{"compound": "cubic cadmium sulphide", "space_group": "F4̄3m", "system": "under biaxial strain of +0.75% in the (111) plane", "method": "PBEsol0", "calculated band gap [eV]": 2.62, "measured": "unstrained CdS (sphalerite, F-43m): band gap 2.42 eV (298 K)"}
{"compound": "hexagonal GaB₅N₆", "space_group": "P6̄2m", "method": "DFT-LDA", "hole mass (harmonic mean over directions) [m_e]": 0.885}
{"compound": "Pt2SSe3", "space_group": "Cm", "method": "PBE+D3(BJ)", "volume [Å³/atom]": 19.1}
{"compound": "VN", "space_group": "Fm-3m", "method": "PET-OMAD-S (machine-learned potential)", "shear modulus (Hill average) [GPa]": 153.4, "Young's modulus (Hill average) [GPa]": 397.1, "elastic constant C11 [GPa]": 627.3, "elastic constant C12 [GPa]": 168.5, "elastic constant C44 [GPa]": 116.6, "measured": "shear modulus 142 GPa (NaCl type), Young's modulus 357 GPa (NaCl type); VN (cubic, Fm-3m): C11 530 GPa (epitaxial single-crystal film on MgO(001), 1.2 um thick, SAW velocity directional variation), C12 142 GPa (epitaxial single-crystal film on MgO(001), 2.6 um thick, SAW velocity directional variation), C44 138 GPa (epitaxial single-crystal film on MgO(001), 1.2 um thick, SAW velocity directional variation)"}
{"compound": "NbW3O8", "space_group": "Cmmm", "system": "+1.5% uniaxial strain along [001]", "method": "DFT (PBEsol)", "remark": "doubtful: the cells may differ in a second way, such as a distortion that only some of them made, so their differences needn't come from the stated change", "lattice constant a [Å]": 6.943, "lattice constant b [Å]": 6.977, "density [g/cm³]": 9.469, "mean distance to the nearest neighbour [Å]": 1.985, "shortest distance from O to its first shell of neighbours [Å]": 1.960, "longest distance from O to its first shell of neighbours [Å]": 2.092}
{"compound": "W3MoGe2Si6", "space_group": "C2/m", "method": "PET-OMat-S (machine-learned potential)", "volume [Å³/atom]": 14.1}
{"compound": "Pb2ZrHfO6", "space_group": "Fm-3m", "method": "MACE-MPA-0 (machine-learned potential)", "remark": "without LO-TO splitting", "highest zone-center phonon frequency [cm-1]": 800}
{"compound": "Ca3SbN", "space_group": "Pm-3m", "method": "PET-OMat-S (machine-learned potential)", "remark": "without LO-TO splitting", "highest zone-center phonon frequency [cm-1]": 310}
{"compound": "trigonal CsRbCl₂", "space_group": "P3̄m1", "method": "DFT (PBEsol)", "remark": "doubtful", "hole mass (harmonic mean over directions) [m_e]": 1.918}
{"compound": "orthorhombic Mn₂FeCo", "space_group": "Pmm2", "method": "DFT (PBEsol)", "remark": "doubtful", "volume [Å³/atom]": 10.0}
{"compound": "rhombohedral Mn₂FeTe₃", "space_group": "R3̄c", "method": "PET-OMat-S (machine-learned potential)", "remark": "without LO-TO splitting", "highest zone-center phonon frequency [cm-1]": 170}
{"compound": "trigonal LaBiS₃", "space_group": "P3m1", "system": "in the unit cell of LaYS₃", "method": "GW (G₀W₀@PBE)", "calculated band gap [eV]": 2.06}